First-principles data

| Compound | Space group | Case | Method | Remark | Lowest optical phonon at the zone centre (negative if imaginary) [cm⁻¹] |
|---|---|---|---|---|---|
| cubic BaTiO3 | Pm-3m | +1.5% shear strain between [110] and [001] | DFT (PBEsol) | doubtful | -181.1 |
| Ruddlesden-Popper O₄Sr₂Zr | - | - | optB88-vdW | - | 78.60 |
| Sb2Te3 | - | sheet | PBE+D4 | - | 48.41 |
| TiAl | P-6m2 | - | DFT (PBEsol) | - | 182.6 |